DFT results

Within PBEsol, rhombohedral GaP (R-3m) (remark: doubtful) is found to have a mean electronic relative permittivity of 12.63 and a long-wavelength refractive index (mean over directions) of 3.554. In the lab, GaP (F-43m) shows an electronic permittivity of 9.1 (300 K) and a refractive index of 3.31 (visible). SnSiO3 (R3m) was studied in PBEsol, where its mean electronic relative permittivity equals 6.930 and its long-wavelength refractive index (mean over directions) equals 2.633. delafossite CuInO₂ (uniaxial strain ε = -1.5% along [1-100]) was studied in PBEsol (remark: doubtful), where its mean electronic relative permittivity equals 5.522 and its long-wavelength refractive index (mean over directions) equals 2.350. Within PBEsol, monoclinic I₅TlZn₂ (C2) is found to have a mean electronic relative permittivity of 4.739 and a long-wavelength refractive index (mean over directions) of 2.177. orthorhombic CuMgRbS₂ (Cmme) was studied in PBEsol, where its mean electronic relative permittivity equals 4.548 and its long-wavelength refractive index (mean over directions) equals 2.133. Pb2MgSTeSe (Cm) was studied in r2SCAN (remark: doubtful), where its mean electronic relative permittivity equals 11.76 and its long-wavelength refractive index (mean over directions) equals 3.430. CsNaPdSi2 (P-6m2) was studied in r2SCAN (remark: doubtful), where its mean electronic relative permittivity equals 7.318 and its long-wavelength refractive index (mean over directions) equals 2.705. Within PBEsol, tetragonal GeO₈Zr₃ (P-4m2) (remark: doubtful) is found to have a mean electronic relative permittivity of 6.036 and a long-wavelength refractive index (mean over directions) of 2.457.